{"formula": "Tl2PdHg2Cl8", "sg": "#12", "xc": "LDA", "remark": "doubtful: it includes the strain energy of another functional's geometry", "formation energy [eV/atom]": -0.87}